Calculated properties

| Formula | System | Functional | Remark | log K at 25 °C |
|---|---|---|---|---|
| aqueous-phase reaction [TiO(H<sub>2</sub>O)<sub>5</sub>]²⁺ + C<sub>2</sub>H<sub>8</sub>O<sub>7</sub>P<sub>2</sub> → [Ti(C<sub>2</sub>H<sub>8</sub>O<sub>7</sub>P<sub>2</sub>)(OH)<sub>2</sub>(H<sub>2</sub>O)<sub>2</sub>]²⁺ + 2 H<sub>2</sub>O | ligand, in any protonation state: 1-hydroxyethane-1,1-diphosphonate | ωB97M-V/C-PCM//B3LYP-D4 with no outer waters | not checked against measurements, and ωB97M-V/SMD's mean absolute error on binding constants is 9.3 log units | 5.3 |
| the aqueous equilibrium [Ru(OH)4(H2O)2] + NO3⁻ + H⁺ ⇌ [Ru(NO3)(OH)3(H2O)2] + H2O | ligand, in any protonation state: nitrate | PBE0-D3(BJ)/SMD//B3LYP-D4 with no outer waters and a literature proton hydration energy | not checked against measurements, and ωB97M-V/SMD's mean absolute error on binding constants is 9.3 log units | 5.4 |